{"compound": "gas-phase electron-impact dissociative ionization TeCl(NH2) + e⁻ → Cl⁺ + Te(NH2) + 2e⁻", "method": "ωB97M-V//ωB97X-D3(BJ)", "remark": "not checked against measurements", "minimum energy thermochemically required for the reaction at 0 K [eV]": 15.74}
{"compound": "amorphous InGaZnO_x (In/Ga/Zn molar ratio 2/3/1)", "system": "In atom (neighbours O at 2.09, 2.16, 2.23, 2.25, 2.26 and 2.28 Å; nearest metal Ga at 3.09 Å; 4.36 Å from the defect) at an O vacancy (charge +1; the missing O was bonded to 1 In and 2 Ga; nearest metals Ga at 1.9 Å, In at 2.6 Å, Ga at 2.8 Å, In at 3.2 Å and Ga at 3.5 Å)", "method": "DFT-r2SCAN", "remark": "not checked against measurements; a learned potential made the glass; it may ionize in a larger cell; this method's Ga and In couplings were 30 to 70% too small in two measured radicals; the isotropic part lacks core polarization; this form is never the stable one in HSE06", "A_iso(¹¹⁵In) [MHz]": 178, "smallest-magnitude eigenvalue of the In-115 hyperfine matrix [MHz]": 177, "¹¹⁵In hyperfine coupling tensor principal component (intermediate in magnitude) [MHz]": 178, "¹¹⁵In hyperfine coupling tensor principal component (largest in magnitude) [MHz]": 179}